When Pd3NiGeSi3 (Pm) is calculated with r2SCAN (remark: doubtful: it includes the strain energy of another functional's geometry), the formation energy is -0.45 eV/atom.
We ran LDA on ScSbSeTe2 (P21/m) and found that its calculated band gap is 0.74 eV.
We ran SevenNet-l3i5+D3(BJ) (machine-learned potential) on YTaIBr7 (P1) and found that its shear modulus (Hill average) is 5.43 GPa, its Young's modulus (Hill average) is 14.11 GPa and its Poisson's ratio (Hill average) is 0.300.
We ran PBE+rVV10L on Ge3Si5 (P3m1) (-1% biaxial strain in the (0001) plane) and found that its volume is 21.1 Å³/atom.